DFT-LDA run on ordered Mg0.75Zn0.25O (#221), under 10 GPa pressure finished: frequency of the lowest Γ-point optical mode (negative values denote imaginary frequencies) = 195.8 cm-1, direction-averaged optical dielectric constant = 3.620
DFT-LDA run on InGa3Sb4 (R3m) finished: frequency of the lowest Γ-point optical mode (negative values denote imaginary frequencies) = 30.78 cm-1
SevenNet-0 (machine-learned potential) run on Sn2FeNbO6 (P4/mmm) (remark: not the ground state) finished: frequency of the lowest Γ-point optical mode (negative values denote imaginary frequencies) = -200.7 cm-1
RPBE run on thiospinel FeCo2S4 finished: frequency of the lowest Γ-point optical mode (negative values denote imaginary frequencies) = 90.71 cm-1
DFT (PBEsol) run on rock-salt titanium monocarbide (#225), biaxially strained by -0.75% in the (001) plane finished: frequency of the lowest Γ-point optical mode (negative values denote imaginary frequencies) = 532.9 cm-1
PBE+D3 run on Zn3CdF8 (Pm-3m) finished: frequency of the lowest Γ-point optical mode (negative values denote imaginary frequencies) = -208.9 cm-1
DFT (PBE) run on delafossite CuRhO2 (R-3m), +3.6% biaxial strain in the (0001) plane, other dimensions held finished: frequency of the lowest Γ-point optical mode (negative values denote imaginary frequencies) = 134.1 cm-1
PBE+D3(BJ) run on Ga4TeSeS2 (P3m1), +1.6% biaxial strain in the (0001) plane, other dimensions held finished: frequency of the lowest Γ-point optical mode (negative values denote imaginary frequencies) = 19.90 cm-1
MACE-MPA-0 (machine-learned potential) run on WTiO4 (#65) (remark: doubtful: it relaxed to a cell whose proportions differ from the given one's by over 8%) finished: frequency of the lowest Γ-point optical mode (negative values denote imaginary frequencies) = -140.1 cm-1
SevenNet-l3i5 (machine-learned potential) run on LiNi2Si (#194) finished: frequency of the lowest Γ-point optical mode (negative values denote imaginary frequencies) = 89.34 cm-1
DFT (r2SCAN) run on ordered Ga0.75Al0.25As (#156) finished: frequency of the lowest Γ-point optical mode (negative values denote imaginary frequencies) = 54.22 cm-1
DFT (PBE) run on PbOsPAs (#156) finished: frequency of the lowest Γ-point optical mode (negative values denote imaginary frequencies) = 35.38 cm-1
MACE-MPA-0+D3(BJ) (machine-learned potential) run on H2CdO2 (P-3m1), -1.5% uniaxial strain along [0001], other dimensions held finished: frequency of the lowest Γ-point optical mode (negative values denote imaginary frequencies) = 231.7 cm-1
DFT (PBEsol) run on Mg2AgPt (#225), under 8 GPa pressure finished: frequency of the lowest Γ-point optical mode (negative values denote imaginary frequencies) = 110.8 cm-1
PET-OMat-S (machine-learned potential) run on Ag3Cu3N2 (P-4m2) finished: frequency of the lowest Γ-point optical mode (negative values denote imaginary frequencies) = 23.42 cm-1
PET-OMAD-S (machine-learned potential) run on ordered Ta0.5Nb0.5N (#187) finished: frequency of the lowest Γ-point optical mode (negative values denote imaginary frequencies) = 162.3 cm-1
DFT (r2SCAN) run on ordered YSc1.5In0.5N3 (#12) finished: frequency of the lowest Γ-point optical mode (negative values denote imaginary frequencies) = 120.2 cm-1
DFT (r2SCAN) run on MgPb2TeO6 (#225), biaxially strained by +1% in the (001) plane finished: frequency of the lowest Γ-point optical mode (negative values denote imaginary frequencies) = -105.0 cm-1
rev-vdW-DF2 run on WMoSTe3 (P3m1), +1% biaxial strain in the (0001) plane finished: frequency of the lowest Γ-point optical mode (negative values denote imaginary frequencies) = 25.46 cm-1
SevenNet-0 (machine-learned potential) run on ordered NiS0.5Se0.5 (#156) finished: frequency of the lowest Γ-point optical mode (negative values denote imaginary frequencies) = 48.69 cm-1
PBE+D3(BJ) run on ordered In0.5Ga0.5Se (#187) finished: frequency of the lowest Γ-point optical mode (negative values denote imaginary frequencies) = 20.56 cm-1
DFT (PBE) run on titanium orthosilicate (#65) finished: frequency of the lowest Γ-point optical mode (negative values denote imaginary frequencies) = -31.02 cm-1
non-SCC DFTB (tight binding) run on C2Si (#156), -3.6% (0001) biaxial strain, out-of-plane dimension fixed finished: frequency of the lowest Γ-point optical mode (negative values denote imaginary frequencies) = 255.0 cm-1
PBE+D3(BJ) run on ordered MoS1.5Se0.5 (#156) finished: frequency of the lowest Γ-point optical mode (negative values denote imaginary frequencies) = 23.86 cm-1
MACE-MPA-0 (machine-learned potential) run on B20 cobalt monosilicide, uniaxially strained by +1% along [001] finished: frequency of the lowest Γ-point optical mode (negative values denote imaginary frequencies) = 171.7 cm-1
DFT (PBE) run on InGaP2 (R3m), on the lattice of InGaAs2 finished: frequency of the lowest Γ-point optical mode (negative values denote imaginary frequencies) = 70.62 cm-1
PET-OMAD-S (machine-learned potential) run on InBP2 (P-4m2) finished: frequency of the lowest Γ-point optical mode (negative values denote imaginary frequencies) = 129.6 cm-1
DFT (PBE) run on hafnium orthosilicate (#65) finished: frequency of the lowest Γ-point optical mode (negative values denote imaginary frequencies) = 152.1 cm-1, direction-averaged optical dielectric constant = 4.292, static refractive index n(0) averaged over directions = 2.072 [observed: HfSiO4 (phase not stated): electronic permittivity = 3.8]
PET-OMat-S (machine-learned potential) run on PbGeBr4 (#12) finished: frequency of the lowest Γ-point optical mode (negative values denote imaginary frequencies) = -93.06 cm-1
rVV10 run on titanium(IV) sulfide (#194), uniaxially strained by -1.5% along [0001], zero transverse strain finished: frequency of the lowest Γ-point optical mode (negative values denote imaginary frequencies) = 27.29 cm-1
PET-MAD-S 1.6 (machine-learned potential) run on Ca4PNbS8 (#12) finished: frequency of the lowest Γ-point optical mode (negative values denote imaginary frequencies) = -267.4 cm-1
PET-MAD-S 1.6 (machine-learned potential) run on Sn3ZnS2Se2 (#139) finished: frequency of the lowest Γ-point optical mode (negative values denote imaginary frequencies) = -86.20 cm-1